Calculated properties

Ba1 Ca1 La2 Rh1 in P2/m by BEEF-vdW -> density of states within about 0.4 eV of the Fermi level 1.155 states/eV per atom
SiO2 (silica) in P2_1/c, Ge(Si) (site 3 of 4), substitution level 1/16 by PBEsol -> calculated widest gap near the Fermi level 5.284 eV, calculated gap between filled and empty levels 5.284 eV; vs observed: undoped SiO2 (amorphous): band gap 8.9 eV (approximate)
Si3 Yb1 in I4/mmm, neutral H(i), 64 atoms/cell by PBEsol -> density of states within about 0.4 eV of the Fermi level 0.711 states/eV per atom
Bi5 S4 Sb1 Te5 in Cm by rVV10 -> volume 31.9 Å³/atom
Al1 Co1 Nb1 in Pnma by MACE-MPA-0 (machine-learned potential) -> formation energy -0.35 eV/atom
Cu4 Ge1 La2 Sb3 in P-4m2 by r2SCAN -> volume 20.9 Å³/atom
MoO2Cl2 (molybdenum dichloride dioxide) in Cc, two-dimensional (2D) nanosheet, 2L by rVV10 -> electron affinity 6.04 eV
Hf1 P2 Sc1(110) surface in I4_1/amd, t_film = 3.7 Å by r2SCAN -> work function 3.66 eV
In2TiO5 (indium titanate) in Cmcm, N(O) (2-fold site), substitution level 1/30 by HSE06 (remark: doubtful) -> calculated widest gap near the Fermi level 2.042 eV
Cs3AlGa2Bi3H3 in R3 by PBEsol -> shear modulus (Hill average) 13.30 GPa, Young's modulus (Hill average) 33.56 GPa, highest zone-centre vibration of the computed cell 1570 cm⁻¹, energy of mixing from CsGaBiH and CsAlBiH in the P3m1 structure 1.935 meV/atom, Poisson's ratio (Hill average) 0.262, longitudinal speed of sound in a polycrystal 2.692 km/s
K3 Nb1 Se2 Te2(110) surface in Fmm2, t_film = 8.1 Å by HSE06 -> mean distance to the nearest neighbour 2.788 Å, distance between the film's outermost nuclei 7.097 Å, shortest distance between two atoms 2.349 Å
Ba4PdSeI2 in P2/m, neutral Pd interstitial, 32-atom cell by HSE06 -> density of states within about 0.4 eV of the Fermi level 0.513 states/eV per atom
CuInS2 (copper indium sulfide) in R3m, (11-20) face, t_film = 9.7 Å by r2SCAN -> electron affinity 4.49 eV; vs observed: CuInS2 (chalcopyrite, I-42d): electron affinity 4.04 eV
Po3 Ra2 Sr1(10-10) surface in P-3m1, t_film = 4.4 Å by TM (remark: doubtful: it includes the strain energy of another functional's geometry) -> surface energy 0.67 J/m2
Co3 Ti4(0001) surface in P6_3/m, t_film = 6.3 Å by r2SCAN -> mean distance to the nearest neighbour 2.351 Å, distance between the film's outermost nuclei 4.532 Å, shortest distance between two atoms 2.304 Å
In9 La1 Y2 in P4/mmm, Pb(In) (site 3 of 4), substitution level 1/18 by PBEsol -> density of states within about 0.4 eV of the Fermi level 0.451 states/eV per atom
Ag1 W3 in Pm-3m by MS2 -> density of states within about 0.4 eV of the Fermi level 0.586 states/eV per atom
SbSe11Cl6 in P1, middle pair by r²SCAN+D3(BJ) -> calculated widest gap near the Fermi level 0.303 eV, calculated gap between filled and empty levels 0.205 eV
In1 Na5 O4(010) surface in Pmmn, t_film = 11.4 Å by r²SCAN+D4 -> calculated band gap 1.84 eV
La1 Pd6 Y1 in P4/mmm, neutral Y(Pd) (next to 8 Pd and 4 Y), supercell size: 32 atoms, reference: pure elements by PBEsol (remark: doubtful) -> formation energy 0.44 eV
Al2 B4 N3 P3 in C222, neutral V(N) (next to 2 B), 48 atoms/cell by r2SCAN (remark: doubtful: a label or description may not fit the structure that was computed) -> mean outward shift of the defect site's first shell of neighbours 0.380 Å
Cs2 Hg3 S8 Sn2 in P-1 by HISS+SOC -> volume 31.0 Å³/atom
CuZn2P2O8 in P-1, Ga substituting for Zn, 1 in 4 by DD-r²SCANH -> calculated widest gap near the Fermi level 1.922 eV, calculated gap between filled and empty levels 1.062 eV, net spin moment of the cell 1 μB, largest spin moment on one atom 0.810 μB
Cs2 I6 Po1 in Fm-3m, Hf(Po), substitution level 1/4 by r2SCAN -> lattice constant a 11.95 Å, mean distance from the doped site to its 6 nearest neighbours 2.851 Å, change in volume per atom -1.302 %